Computed values

baddeleyite-type hafnium oxide, nitrogen–tin defect pair (Nᵢ–Sn_Hf), charge 0, spin 1/2, about C1 symmetry, nucleus: Hf with 6 O at 2.03 to 2.23 Å and 1 N at 2.41 Å, 2.41 Å from the atom with the most spin | DD-PBE0 on HSE06 geometries (remark: the isotropic part lacks core polarization) | isotropic ¹⁷⁷Hf hyperfine coupling a 40.5 MHz | axial ¹⁷⁷Hf hyperfine coupling b (A∥ = a + 2b) 5.52 MHz